Calculated properties

cubic Ga₁₂Mn(001) surface [Im3̄, cubic], 3.7-Å-thick slab | DFT-r2SCAN | electron work function 4.21 eV